DFT results

## tetragonal FeNiPd (I4mm, No. 107), neutral Ni_Fe defect, 27 atoms per supercell
r2SCAN results
mean outward shift of the defect site's first shell of neighbours: -0.017 Å
largest shift of a host atom: 0.070 Å

## tetragonal SnV2 (I4/mmm, No. 139), (100) surface, 6.5-Å-thick slab
HSE06 results
remark: doubtful: it includes the strain energy of another functional's geometry
surface energy: 2.01 J/m2

## tetragonal AgSe2Y (P-42_1m, No. 113), (100) surface, 16.6-Å-thick slab
HSE06 results
mean distance to the nearest neighbour: 2.672 Å
distance between the film's outermost nuclei: 16.66 Å
shortest distance between two atoms: 2.518 Å

## tetragonal BiHfZr (I4mm, No. 107), neutral V_Zr defect, 27 atoms per supercell
OFR2 results
density of states within about 0.4 eV of the Fermi level: 0.682 states/eV per atom

## zircon-type thulium vanadate, (100) surface, 3.5-Å-thick slab
PBEsol results
largest spin moment on one atom: 1.785 μB

## monoclinic C5MoTiZr3 (Cm, No. 8), neutral V_C defect (site 5 of 5), 30-site supercell, all Δμ = 0 relative to the elemental phases
HSE06 results
remark: doubtful: it includes the strain energy of another functional's geometry
formation energy: -1.03 eV

## tetragonal PdPt3Si4Zr2 (P-4m2, No. 115), neutral V_Pd defect, 40-site supercell, all Δμ = 0 relative to the elemental phases
HSE06 results
remark: doubtful: it includes the strain energy of another functional's geometry
formation energy: 1.68 eV

## orthorhombic InNb12Pd3 (Pmmm, No. 47), neutral V_Pd defect (site 1 of 2), 32 atoms per supercell
r2SCAN results
mean outward shift of the defect site's first shell of neighbours: -0.076 Å
largest shift of a host atom: 0.125 Å

## rhombohedral strontium stannate (R-3c, No. 167), (11-20) surface, 5.8-Å-thick slab
HSE06 results
electron affinity: 3.13 eV

## SbSeO (C2), sheet, 2 layers
r2SCAN+D3(BJ) results
ionization potential: 5.42 eV

## monoclinic Au3CuIn5Sn3 (Cm, No. 8)
HSE06 results
volume: 23.7 Å³/atom

## Ba2IrPtGe (P4/nmm)
PET-MAD-S 1.6 (machine-learned potential) results
elastic constant C11: 95.24 GPa
elastic constant C12: 47.28 GPa
elastic constant C13: 31.87 GPa
elastic constant C33: 64.27 GPa
elastic constant C44: -84.88 GPa

## hexagonal Ga3RuZr2 (P6_3/mmc, No. 194), neutral Ru_Zr defect, 36-site supercell, all Δμ = 0 relative to the elemental phases
PBEsol results
formation energy: 0.71 eV

## trigonal Ba3O9ScTi2 (P-3m1, No. 164), Sn_Ti defect, substituted fraction x = 1/4
PBEsol results
remark: doubtful
substitution energy: 4.59 eV

## tetragonal Mo8Ta (I4/mmm, No. 139), (100) surface, 9.4-Å-thick slab
EAM (force field) results
surface energy: 2.41 J/m2

## VNi3Se4 (P-43m), Pt substituting for Ni, 1 in 12
HSE06 results
remark: doubtful: the cells may differ in a second way, such as a distortion that only some of them made, so their differences needn't come from the stated change
density of states within about 0.4 eV of the Fermi level: 0.479 states/eV per atom

## BaHfS3 (Pnma), (001) surface, 6.9 Å film
HSE06 results
remark: doubtful: the cells may differ in a second way, such as a distortion that only some of them made, so their differences needn't come from the stated change
electron affinity: 3.87 eV

## monoclinic BiCaClS2 (C2/m, No. 12), Ge_Bi defect, substituted fraction x = 1/6
TM results
remark: doubtful: it includes the strain energy of another functional's geometry
substitution energy: 1.22 eV

## hexagonal Mn3Ni (P6_3/mmc, No. 194)
MEAM (force field) results
volume: 12.1 Å³/atom

## tetragonal Cu4MoPt5 (P4/mmm, No. 123)
r2SCAN+D3(BJ)+SOC results
density of states within about 0.2 eV of the Fermi level: 0.701 states/eV per atom

## CdHg2Zn2Se5 (I-4m2), (100) surface, 6.3 Å film
r2SCAN results
surface energy: 0.33 J/m2

## trigonal Mo2S5Te3W2 (P3m1, No. 156), neutral V_Te defect (site 3 of 3), 48-site supercell, all Δμ = 0 relative to the elemental phases
HSE06 results
remark: doubtful: it includes the strain energy of another functional's geometry
formation energy: 1.96 eV

## Hf2TiGeO8 (Pmmm), In substituting for Ti, 1 in 4
HSE06 results
remark: doubtful: it includes the strain energy of another functional's geometry
substitution energy: 7.70 eV

## Ag2Br6Mo, neutral Mo_Ag defect in a sheet, 36 atoms per supercell
r2SCAN results
height between the outermost atoms: 3.049 Å
mean outward shift of the defect site's first shell of neighbours: -0.233 Å
largest shift of a host atom: 0.274 Å

## rhombohedral aluminum nitride (R3m, No. 160), neutral V_N defect (site 1 of 5), nitrogen-rich, 70 atoms/cell
r2SCAN+D4 results
remark: doubtful: it includes the strain energy of another functional's geometry
formation energy: 6.69 eV

## Ag5Al4 (I4/mmm), neutral Al vacancy, 27-atom cell
SG4 results
density of states within about 0.4 eV of the Fermi level: 0.325 states/eV per atom

## titanium trialuminide, (111)-oriented slab, ~9 Å thick, outermost Al replaced by Pt
v2-sregTM results
density of states within about 0.2 eV of the Fermi level: 0.678 states/eV per atom

## hexagonal AsHfRh (P-62m, No. 189), (10-10) surface, 22.9-Å-thick slab
MS1 results
density of states within about 0.2 eV of the Fermi level: 0.430 states/eV per atom

## rhombohedral B2CLa (R-3m, No. 166), neutral C_B defect, 48 atoms per supercell
r2SCAN results
mean outward shift of the defect site's first shell of neighbours: -0.106 Å
largest shift of a host atom: 0.106 Å

## CaScInO4 (Cmc21)
HSE06 results
density: 5.120 g/cm³
mean distance to the nearest neighbour: 2.129 Å
lattice constant a: 3.151 Å
lattice constant b: 10.39 Å
lattice constant c: 10.46 Å
mean distance from Sc to its 6 nearest neighbours: 2.136 Å

## hexagonal Ba4O9Ta2 (P6_3/m, No. 176), Lu_Ba defect (site 3 of 3), substituted fraction x = 1/8
LDA results
remark: doubtful: it includes the strain energy of another functional's geometry
substitution energy: 0.43 eV

## tetragonal AlCo3Ga2 (P4/mmm, No. 123), (110) surface, 8.0-Å-thick slab
r2SCAN results
mean distance to the nearest neighbour: 2.413 Å
distance between the film's outermost nuclei: 6.413 Å
shortest distance between two atoms: 2.366 Å